DFT results

- bare Cu(111) versus amorphous HfO2 with 6.7 OH per nm², initial uptake of methoxo(methyl)bis(methylcyclopentadienyl)hafnium after the inhibitor 3-hexyne (100 Pa; a layer with a one-molecule gap in each cell wherever it stays), precursor at 10 Pa: transition-state theory on rev-vdW-DF2//r2SCAN+rVV10 (no better than guessing on published processes) (remark: this method missed its lab check on sticking probabilities; first steps on ideal surfaces, not a film's selectivity; one patch of a glass that a learned potential made; the limits are for a further step that takes 1 s or no time; this approach missed its lab check on selectivity; uptake on HfO2 may be too low) lower bound on log10 of the ratio of uptake rates, Cu(111) to HfO2, at 150 °C -7.8, lower bound on log10 of the ratio of uptake rates, Cu(111) to HfO2, at 350 °C -5.3, upper limit of the common logarithm of the uptake rate on Cu(111) divided by that on HfO2, 150 °C 0.4, upper limit of the common logarithm of the uptake rate on Cu(111) divided by that on HfO2, 350 °C 0.3